Calculated properties

At the PBEsol (partly with r2SCAN force constants) + T-matrix and Boltzmann transport level, a niobium substitutional on gallium (Nb_Ga) in monoclinic gallium oxide (octahedral Ga site, charge state +1, 1 unpaired electron, no phonon–free-carrier scattering, 1×10²⁰ cm⁻³) (remark: the same calculation in r2SCAN missed its lab check on dopants that give free carriers; the defect's scattering is probably a little low; leaves out scattering by the defect's spin or reorientation) shows a mean phonon-defect scattering rate from the force-constant change alone (1.5 THz) of 0.60 ns⁻¹, a mean phonon-defect scattering rate from the force-constant change alone (2 THz) of 3.8 ns⁻¹, a mean phonon-defect scattering rate from the force-constant change alone (3 THz) of 42 ns⁻¹, a mean phonon-defect scattering rate from the force-constant change alone (4 THz) of 38 ns⁻¹ and a mean phonon-defect scattering rate from the force-constant change alone (6 THz) of 31 ns⁻¹.